Computed values

* Pca2_1 Hf0.5Zr0.5O2 (100) slab in vacuum (6 cation layers), polar axis c, alternating Hf and Zr cation planes, 1×2 surface supercell, unpassivated, 2 Sm_Hf + 1 V_O per 51 Å² cell, dopants in the middle layers: PBEsol on r²SCAN+rVV10 geometries (remark: not checked against measurements; the doped film is only metastable; includes a rearrangement of a face; its sign can depend on which middle layer the dopants took) Δ(ΔE_vac) on doping (higher minus lower vacuum-level face of the undoped film) -0.42 eV
* freestanding (101)-oriented tetragonal ZrO2 (P42/nmc) thin film with a thickness of 6 cation layers, indexed on a 3.6 × 3.6 × 5.2 Å cell, with 2 H2O taken up on each face, doped with 1 La for Zr and 1 interstitial H per 45 Å² cell, dopants in the outermost cation layer: r²SCAN on r²SCAN+rVV10 geometries (remark: not checked against measurements; includes a lasting rearrangement of the host; sensitive to the arrangement of H) doping-induced shift of the dopant-side vacuum level relative to the far-side vacuum level -0.52 eV
* a free-standing (101) film of 6 cation layers cut from tetragonal (P42/nmc) Hf0.5Zr0.5O2, indexed on a 3.6 × 3.6 × 5.2 Å cell, Hf and Zr in alternate planes, with 2 H2O taken up on each face, doped with 1 La for Hf and 1 interstitial H per 45 Å² cell, dopants in the second cation layer at the face with the higher vacuum level before doping: LDA on r²SCAN+rVV10 geometries (remark: not checked against measurements; sensitive to the arrangement of H) Δ(ΔE_vac) on doping (higher minus lower vacuum-level face of the undoped film) -0.29 eV
* Pca2_1 ZrO2 (001) slab in vacuum (6 cation layers), polar axis along c, 1×2 cell of 53 Å² with 1 Be on Zr sites in the middle layers, 1 O vacancy, and 2 each of OH⁻ added on the positive face and H⁺ on the negative face: r²SCAN on r²SCAN+rVV10 geometries (remark: not checked against measurements; includes a rearrangement of a face; sensitive to the arrangement of H; its sign can depend on which middle layer the dopants took) change in vacuum-level discontinuity on dopant incorporation (surface with positive polarization charge minus surface with negative polarization charge) -1.55 eV